DFT results

monoclinic ordered MoSe$_{0.75}$Te$_{1.25}$ (Pm), I at the Se position (site 3 of 3), 1 out of 6 by r²SCAN+rVV10 -> lattice constant a 6.015 Å, b lattice parameter 3.472 Å, cell length c 13.97 Å, mean dopant–neighbour distance over the 3 closest atoms 2.767 Å, change in cell volume per atom 1.112 %
Mg2Rh (I4/mcm) by r2SCAN meta-GGA -> lattice constant a 6.147 Å, cell length c 5.839 Å
LaZnNiGe2 (I-4m2) by r2SCAN meta-GGA -> lattice constant a 4.186 Å, cell length c 10.37 Å
monoclinic HgZn$_{2}$SSe$_{2}$ (Cm) by HSE06 hybrid DFT -> lattice constant a 13.51 Å, b lattice parameter 4.051 Å, cell length c 5.781 Å, density ρ 6.041 g/cm^3, mean NN distance 2.431 Å, β angle of the conventional unit cell 115.1 degrees
monoclinic Al$_{7}$P$_{4}$As$_{3}$ (Cm) by HSE06 hybrid DFT -> lattice constant a 17.14 Å, b lattice parameter 3.934 Å, cell length c 9.633 Å
rhombohedral Hf$_{3}$Ti$_{4}$N$_{7}$ (R$\bar{3}$m) by r2SCAN meta-GGA -> lattice constant a 3.100 Å, cell length c 52.67 Å
tetragonal Pb$_{2}$FeNbO$_{6}$ (I4/mmm) by DFT (PBEsol) (remark: not the ground state) -> lattice constant a 5.633 Å, cell length c 7.952 Å
trigonal ordered CdS$_{0.75}$Se$_{0.25}$ (P3m1) by r2SCAN meta-GGA -> lattice constant a 4.210 Å, cell length c 13.71 Å